DFT results

| Formula | Symmetry | Functional | ΔE relative to P3121 [meV per atom] |
|---|---|---|---|
| TiO2 | Fd-3m, cubic | SevenNet-0 (machine-learned potential) | 7.50 |